Task: estimate the WC result for hcp Y (P63/mmc).
Answer: density of states within about 0.4 eV of the Fermi energy 1.668 states/eV per atom

Q: What does DFT (LDA) give for vanadium-site Ta in Au1 Fe4 V1 (F-43m, No. 216) (1 in every 4 substituted) (remark: doubtful)?
A: The density of states within about 0.4 eV of the Fermi energy is 0.828 states/eV per atom, the spin polarisation near the Fermi level is -10.31 %, the total spin moment per cell is 23.32 μ_B and the max. atomic spin moment m_s is 1.683 μ_B.

Q: What does DFT-r2SCAN give for a neutral W vacancy defect in Si2 Ta2 W1 (P4/mbm, No. 127) (30-atom simulation cell)?
A: The density of states within about 0.4 eV of the Fermi energy is 0.499 states/eV per atom.

Q: What does DFT-r2SCAN give for Hf substituting for Cr in Cr3Si (Pm-3n) (1 in 24)?
A: The density of states within about 0.4 eV of the Fermi energy is 0.634 states/eV per atom.

Task: estimate the DFT-HSE06 result for Al6 Co1 Ni2 Ru3 (Amm2, No. 38) (remark: doubtful).
Answer: density of states within about 0.4 eV of the Fermi energy 0.235 states/eV per atom

Q: What does BEEF-vdW give for Co-site Pd in Co1 Fe2 Ga1 (P4/mmm, No. 123) (1 in every 8 substituted)?
A: The density of states within about 0.4 eV of the Fermi energy is 0.745 states/eV per atom, the spin polarisation near the Fermi level is -63.40 %, the total spin moment per cell is 47.52 μ_B and the max. atomic spin moment m_s is 2.473 μ_B.

Task: estimate the HISS result for Ti-site Au in C1 Ti2 (I4_1/amd, No. 141) (1 in every 16 substituted).
Answer: density of states within about 0.4 eV of the Fermi energy 0.431 states/eV per atom

Task: estimate the DFT-PBEsol result for a neutral N interstitial in Sr2Au (I4/mcm) (24-atom cell).
Answer: density of states within about 0.4 eV of the Fermi energy 0.661 states/eV per atom

Task: estimate the DFT-r2SCAN result for Al3 Sb3 Ti10 (P-62m, No. 189).
Answer: density of states within about 0.4 eV of the Fermi energy 0.778 states/eV per atom

Task: estimate the DFT-r2SCAN result for Ru substituting for In in φ-AgIn2 (I4/mcm) (25% Ru).
Answer: density of states within about 0.4 eV of the Fermi energy 0.519 states/eV per atom

Q: What does DFT-PBEsol give for a neutral Ga-on-Ca antisite defect in Ca2 Ga4 Ni1 Rh3 (P-4m2, No. 115) (30-atom simulation cell)?
A: The density of states within about 0.4 eV of the Fermi energy is 0.424 states/eV per atom.

Task: estimate the DFT-PBEsol result for Ca2 O7 Ru2 (I4_1/amd, No. 141).
Answer: density of states within about 0.4 eV of the Fermi energy 0.651 states/eV per atom

Q: What does SOGGA give for Al-site Tl in Al1 Co2 Si2 (P-3m1, No. 164) (1 in every 6 substituted)?
A: The density of states within about 0.4 eV of the Fermi energy is 0.341 states/eV per atom.

Q: What does DFT (LDA) give for Mo6 Nb1 V1 (P4/mmm, No. 123)?
A: The density of states within about 0.4 eV of the Fermi energy is 0.562 states/eV per atom.

Q: What does TM give for Al2 Cu5 Ni1 (Fddd, No. 70)?
A: The density of states within about 0.4 eV of the Fermi energy is 0.378 states/eV per atom.

Q: What does DFT-PBEsol give for Hf-site Zr in Co4 Hf2 Sc1 Si4 (C2/m, No. 12) (1 in every 6 substituted)?
A: The density of states within about 0.4 eV of the Fermi energy is 0.641 states/eV per atom.

Task: estimate the DFT-r2SCAN result for In1 N2 Zr1 (P4/nmm, No. 129).
Answer: density of states within about 0.4 eV of the Fermi energy 0.169 states/eV per atom

Task: estimate the DFT-HSE06 result for Mg-site Cd (site 1 of 2) in Au4 Hf1 Mg3 (P4/mmm, No. 123) (1 in every 12 substituted).
Answer: density of states within about 0.4 eV of the Fermi energy 0.380 states/eV per atom

Q: What does DFT-r2SCAN give for Mn substituting for Co in LaIrCoSi2 (I-4m2) (1 in 5)?
A: The density of states within about 0.4 eV of the Fermi energy is 0.486 states/eV per atom.

Q: What does DFT-PBEsol give for Ni-site Fe (site 1 of 2) in Co2 Cu3 Ni2 (R3m, No. 160) (with 12.5% iron)?
A: The density of states within about 0.4 eV of the Fermi energy is 0.862 states/eV per atom, the spin polarisation near the Fermi level is -46.39 %, the total spin moment per cell is 18.1 μ_B and the max. atomic spin moment m_s is 2.764 μ_B.

Q: What does DFT-r2SCAN give for a neutral Ba vacancy defect (next to 1 Ag and 2 Au) in Ag1 Au5 Ba8 (I-4, No. 82) (28-atom simulation cell)?
A: The density of states within about 0.4 eV of the Fermi energy is 0.751 states/eV per atom.

Task: estimate the rMS-RPBEl result for a neutral Pt vacancy defect in Pt4 Si4 Ti3 (C2/m, No. 12) (33-atom simulation cell).
Answer: density of states within about 0.4 eV of the Fermi energy 0.509 states/eV per atom

Q: What does DFT-PBEsol give for Co2 Ga3 V1 (P4/mmm, No. 123)?
A: The density of states within about 0.4 eV of the Fermi energy is 0.663 states/eV per atom.

Q: What does MS-PBEl give for Au7 Ni1 (Fm-3m, No. 225) (remark: doubtful)?
A: The density of states within about 0.4 eV of the Fermi energy is 0.530 states/eV per atom.